First-principles data

Within DFT (r2SCAN), an O atom (of a hydroxyl; neighbours Zn at 1.97 Å (which has 5 O), In at 2.14 Å (6 O); H at 0.978 Å; 0.98 Å from the defect) at interstitial H (charge -1; as a hydroxyl; nearest metals Zn at 2.5 Å, In at 2.7 Å, In at 2.9 Å, Zn at 3.0 Å and In at 3.4 Å) in amorphous InGaZnO4 of low density (5.24 g/cm³) (remark: such values missed their lab check; a learned potential made the glass; the structure isn't a minimum in HSE06; it may ionize in a larger cell; metals trap two of the electrons, and in HSE06 such forms are almost never as stable as charge +1; the sign means little, as η is near 1) is found to have a C_Q (e²qQ/h) of ¹⁷O of 5.50 MHz and an EFG asymmetry parameter η of 0.93.